At the DFT-HSE06 level, MgCd$_{2}$HgTe$_{4}$ in No. 156 shows an electron effective mass of 0.09 electron masses.

According to DFT-HSE06, a neutral indium-on-titanium antisite (15-fold site) in Ti$_{3}$InN in No. 65 (30-atom cell, μ$_{i}$ = μ$_{i}$(pure element)) (remark: doubtful: it includes the strain energy of another functional's geometry) has a formation energy of 2.6 eV.

At the DFT-r2SCAN level, YHf$_{4}$Ru$_{5}$ in No. 123 shows a lattice constant a of 3.254 Å, a lattice constant c of 16.41 Å, a density of 12.50 g/cm³, a mean distance to the nearest neighbour of 2.788 Å and a shortest distance between two atoms of 2.740 Å.

According to r²SCAN+SOC, HfTiSi(100) surface in No. 129 (11.2 Å thick) has a calculated band gap of 0.0 eV.

According to optB88-vdW, the (100) surface of LiInS2 in Pna21 (13.8 Å film) has an ionization energy of 6.1 eV.

According to SCAN, a two-dimensional crystal of AuGaTe$_{2}$ in No. 72 (2-layer stack) has a hole mass (harmonic mean over directions) of 0.201 m_e.

According to DD-PBE0, a neutral vacant gold site (site 1 of 2) in AuAsS$_{4}$ in No. 2 (simulation box of 36 atoms) has a calculated gap between filled and empty levels of 1.497 eV, a net spin moment of the cell of 1 μB and a largest spin moment on one atom of 0.250 μB.

At the DFT (LDA) level, a two-dimensional crystal of BiSbTe$_{3}$ in No. 160 (2-layer stack) shows an electron affinity of 4.7 eV.

At the r²SCAN-L level, a neutral vanadium-on-aluminum antisite in V$_{4}$MoAl in No. 123 (24-atom cell, μ$_{i}$ = μ$_{i}$(pure element)) (remark: doubtful: it includes the strain energy of another functional's geometry) shows a formation energy of 0.6 eV.

According to BEEF-vdW, PdNiAgIn2 in P3m1 has a density of states within about 0.4 eV of the Fermi level of 0.483 states/eV per atom.

According to DFT-r2SCAN, a neutral vacant zinc site (site 4 of 5) in Zn$_{8}$S$_{4}$Se$_{3}$Te in No. 25 (32-atom cell, μ$_{i}$ = μ$_{i}$(pure element)) has a formation energy of 3.9 eV.

At the SCAN level, a neutral O interstitial in K2SrCd2O4 in C2/m (27-atom cell, from the pure elements) (remark: doubtful: it includes the strain energy of another functional's geometry) shows a formation energy of 0.3 eV.